Computed values

optB88-vdW//rev-vdW-DF2 run on scission of SiHF2* into SiF2* and H* on the (100) face of the δ phase of Ni2Si terminated by Ni (axes b < a < c) (remark: the same calculation in rev-vdW-DF2 missed its lab check; the top lies below the separated reactants or products) finished: E_a from the adsorbed reactant = 0.31 eV
r2SCAN+rVV10//rev-vdW-DF2 run on reaction CH2NH2(a) → CH2NH(a) + H(a) on IrSi(011), Si termination, b < a < c axis convention (remark: the same calculation in rev-vdW-DF2 missed its lab check) finished: E_a from the adsorbed reactant = 1.01 eV